Simulation summary

Within vdW-DF, gallium-site tin (Sn_Ga) in In5GaP5Sb (space group P3m1) (1 out of 4) (remark: doubtful) is found to have a total spin magnetic moment of the cell of 0.426 μ_B and a maximum local spin moment of 0.090 μ_B.
Within GGA-PBE, a neutral Ga vacancy in wurtzite GaP (space group P63mc) (36-atom cell) (remark: doubtful: the moment doesn't fit the electron count, so bands are partly filled on this k-mesh) is found to have a total spin magnetic moment of the cell of 0.661 μ_B and a maximum local spin moment of 0.076 μ_B.
Sn substituting for As (next to 4 Al) in InAlAsSb (space group P3m1) (11.1% Sn) was studied in r²SCANh (remark: doubtful: a missing or small moment may come from starting with too little spin, or none), where its total spin magnetic moment of the cell equals 0.000 μ_B and its maximum local spin moment equals 0.000 μ_B.
Within DFT-LDA, titanium-site cobalt (Co_Ti) (site 2 of 2) in Ti2NbVO8 (space group P1) (1 out of 6) (remark: doubtful: the moment doesn't fit the electron count, so bands are partly filled on this k-mesh) is found to have a total spin magnetic moment of the cell of 4.416 μ_B and a maximum local spin moment of 1.658 μ_B.
Nitrogen-site carbon (C_N) (site 1 of 4) in alpha-Si3N4 (1 out of 16) was studied in GGA-PBEsol, where its total spin magnetic moment of the cell equals 1 μ_B and its maximum local spin moment equals 0.351 μ_B.
Within vdW-DF-C09, silicon-site aluminum (Al_Si) in thortveitite-type Y2Si2O7 (1 out of 6) is found to have a total spin magnetic moment of the cell of 0.999 μ_B and a maximum local spin moment of 0.376 μ_B.
A neutral vacancy on the oxygen sublattice (V_O) (site 3 of 6) in K3TaNb2O9 (space group P4mm) (30-atom simulation cell) was studied in GGA-PBE (remark: doubtful: the moment doesn't fit the electron count, so bands are partly filled on this k-mesh), where its total spin magnetic moment of the cell equals 1.607 μ_B and its maximum local spin moment equals 0.388 μ_B.
Within HSE, sodium-site strontium (Sr_Na) in NaH (space group I4/mmm) (+1% (001) epitaxial strain, dopant fraction 1/16) (remark: doubtful) is found to have a total spin magnetic moment of the cell of 0.250 μ_B and a maximum local spin moment of 0.036 μ_B.
Within GGA-PBE, nitrogen-site sulfur (S_N) (next to 2 Ge and 1 Si) in GeSiN2O (space group P2_1) (dopant: S, 12.5%) is found to have a total spin magnetic moment of the cell of 1 μ_B and a maximum local spin moment of 0.585 μ_B.
Aluminum-site mercury (Hg_Al) in ScAlCl6 (space group R-3) (1 out of 4) was studied in GGA-PBEsol, where its total spin magnetic moment of the cell equals 0.909 μ_B and its maximum local spin moment equals 0.066 μ_B.
A neutral chromium-on-sodium antisite (Cr_Na) in NaCrO2 (space group C2/m) (32-atom simulation cell) was studied in r²SCAN, where its total spin magnetic moment of the cell equals 5 μ_B and its maximum local spin moment equals 4.301 μ_B.
A neutral vacancy on the aluminum sublattice (V_Al) (next to 1 As and 3 P) in Al2PAs (space group R3m) (28-atom simulation cell) was studied in PBE+D3 (remark: doubtful: the moment doesn't fit the electron count, so bands are partly filled on this k-mesh), where its total spin magnetic moment of the cell equals 2.031 μ_B and its maximum local spin moment equals 0.358 μ_B.
Within r²SCAN+D3(BJ)-ATM, selenium-site vanadium in glaserite-type K3NaSe2O8 (1 out of 6) is found to have a total spin magnetic moment of the cell of 1 μ_B and a maximum local spin moment of 0.389 μ_B.
A neutral vacancy on the nitrogen sublattice (V_N) in CoC2N2S2 (space group C2/m) (28-atom simulation cell) was studied in r²SCAN+rVV10 (remark: doubtful), where its total spin magnetic moment of the cell equals 4.999 μ_B and its maximum local spin moment equals 1.785 μ_B.
Within rev-vdW-DF2+U, a neutral copper interstitial (Cu_i) in KMgP (space group Cmme) (-4.5% biaxial epitaxial strain on (110) (ordered-phase indexing), 24-atom simulation cell) (remark: doubtful) is found to have a total spin magnetic moment of the cell of 0.184 μ_B and a maximum local spin moment of 0.026 μ_B.
A neutral vacancy on the gallium sublattice (V_Ga) (site 3 of 3) in Ga3AlO6 (space group R3) (40-atom simulation cell) was studied in r²SCAN+D4, where its total spin magnetic moment of the cell equals 3 μ_B and its maximum local spin moment equals 0.586 μ_B.
Boron-site beryllium (Be_B) (site 1 of 2) in BN (space group P3m1) (25% Be-doped, under +1% (0001) epitaxial strain) was studied in rev-vdW-DF2 (remark: doubtful: the moment doesn't fit the electron count, so bands are partly filled on this k-mesh), where its total spin magnetic moment of the cell equals 0.651 μ_B and its maximum local spin moment equals 0.403 μ_B.
Within SCAN, zinc-site indium (In_Zn) in Mg3Zn2O5 (space group I4/mmm) (dopant: In, 25%) (remark: doubtful) is found to have a total spin magnetic moment of the cell of 0.280 μ_B and a maximum local spin moment of 0.075 μ_B.
Within r²SCAN, a neutral Mg vacancy in wurtzite MgTe (space group P63mc) (36-atom cell) is found to have a total spin magnetic moment of the cell of 2 μ_B and a maximum local spin moment of 0.230 μ_B.
A neutral vacancy on the zinc sublattice (V_Zn) in MgZnO2 (space group P3m1) (36-atom simulation cell) was studied in AM05+U, where its total spin magnetic moment of the cell equals 2 μ_B and its maximum local spin moment equals 0.287 μ_B.
Ta substituting for Zr in ZrO2 (space group P42/nmc) (1 in 8) was studied in GGA-PBE, where its total spin magnetic moment of the cell equals 0.949 μ_B and its maximum local spin moment equals 0.319 μ_B.
N substituting for O (site 1 of 3) in MgZnGeO4 (space group C2/m) (12.5% N) was studied in optB88-vdW, where its total spin magnetic moment of the cell equals 1 μ_B and its maximum local spin moment equals 0.519 μ_B.
Within GGA-PBEsol, bromine-site selenium (Se_Br) in H2Cd2O2BrCl (space group P3m1) (1 out of 4) (remark: doubtful) is found to have a total spin magnetic moment of the cell of 0.375 μ_B and a maximum local spin moment of 0.171 μ_B.
A neutral vacancy on the antimony sublattice (V_Sb) in CoSb3 (space group Im-3) (32-atom simulation cell) was studied in SCAN (remark: doubtful), where its total spin magnetic moment of the cell equals 1.029 μ_B.
Within r²SCAN+rVV10, oxygen-site phosphorus (P_O) in scheelite SrWO4 (1 out of 16) is found to have a total spin magnetic moment of the cell of 1 μ_B and a maximum local spin moment of 0.324 μ_B.
A neutral Ga vacancy in Cu2AlGaS4 (space group P-3m1) (32-atom cell) was studied in PBE+D3(BJ) (remark: doubtful: the moment doesn't fit the electron count, so bands are partly filled on this k-mesh), where its total spin magnetic moment of the cell equals 0.549 μ_B and its maximum local spin moment equals 0.060 μ_B.
Within r²SCAN, titanium-site vanadium in MgTiN2 (space group Pnma) (dopant: V, 12.5%) is found to have a total spin magnetic moment of the cell of 1 μ_B and a maximum local spin moment of 0.855 μ_B.
Boron-site germanium (Ge_B) in RbMgBO3 (space group P6_3/mmc) (1 out of 6) was studied in PBEsol+D3(BJ), where its total spin magnetic moment of the cell equals 1 μ_B and its maximum local spin moment equals 0.193 μ_B.
A neutral vacancy on the zirconium sublattice (V_Zr) in HfZrSi2O8 (space group I-4) (60-atom simulation cell) was studied in GGA-PBE, where its total spin magnetic moment of the cell equals 4 μ_B and its maximum local spin moment equals 0.354 μ_B.
A neutral hydrogen interstitial (H_i) in Cs4IrPtF12 (space group P-3m1) (36-atom simulation cell) was studied in GGA-PBE, where its total spin magnetic moment of the cell equals 1 μ_B and its maximum local spin moment equals 0.374 μ_B.
Within GGA-PBE, a neutral H interstitial in WO3 (space group P4/nmm) (32-atom cell) is found to have a total spin magnetic moment of the cell of 1 μ_B.
Within HSE, cadmium-site lithium (Li_Cd) (site 1 of 2) in MgCd2ZnO4 (space group P3m1) (1 out of 8) (remark: doubtful: differences from other cells or methods may come from unequal k-meshes, smearings or other settings) is found to have a total spin magnetic moment of the cell of 0.000 μ_B and a maximum local spin moment of 0.109 μ_B.